Calculated properties

| Formula | Symmetry | Case | Method | Remark | Highest-frequency Γ mode without LO–TO splitting [cm-1] |
|---|---|---|---|---|---|
| NbVAg8 | No. 65 | - | GGA-PBEsol | without LO-TO splitting | 206 |
| Y2SnSe | R-3m | - | r²SCAN | without LO-TO splitting | 181 |
| CsOsF6 | No. 148 | +3% uniaxial deformation along [1-100], cell otherwise fixed | GGA-PBEsol | without LO-TO splitting | 662 |
| Ru2NiAl3 | No. 164 | +3% isotropic strain within the (0001) plane | GGA-PBEsol | without LO-TO splitting | 375 |
| BaAg2Si2 | I4/mmm | +2% biaxial strain in the (110) plane | BEEF-vdW | without LO-TO splitting | 346 |
| TaNbMoRh | P4mm | - | GGA-PBEsol | without LO-TO splitting | 249 |
| ZnGaAlS2O2 | C2 | +1% biaxial strain in the (001) plane | HSE | without LO-TO splitting | 699 |
| ZrWS4 | No. 8 | - | HSE06+D3(BJ) | without LO-TO splitting | 419 |
| Ti2TaNbCu8 | No. 12 | -2% isotropic strain within the (010) plane | PET-OMAD-S (machine-learned potential) | without LO-TO splitting | 302 |
| Ga2Al2NSb3 | No. 8 | - | GGA-PBEsol | without LO-TO splitting | 521 |
| Ag3Sb11 | No. 8 | - | PET-OMat-S (machine-learned potential) | without LO-TO splitting | 177 |
| VW3N4 | No. 38 | - | GGA-PBEsol | without LO-TO splitting | 635 |
| SrMnCoP2 | No. 119 | - | PET-OMat-S (machine-learned potential) | without LO-TO splitting | 408 |
| NbWSiC3 | No. 156 | - | GGA-PBEsol | without LO-TO splitting | 740 |
| Sr3SbBr3 | No. 221 | - | PET-OMAD-S+D3(BJ) (machine-learned potential) | without LO-TO splitting | 174 |
| Sc3In2YN6 | No. 164 | - | PET-OMAD-S (machine-learned potential) | without LO-TO splitting | 619 |